Compound, Space group, Method, Second-order elastic constant C44 [GPa], Second-order elastic constant C55 [GPa], Second-order elastic constant C66 [GPa]
orthorhombic CrFeRh2, "Pmmm, no. 47", DFT-r2SCAN, 164, 88.2, 160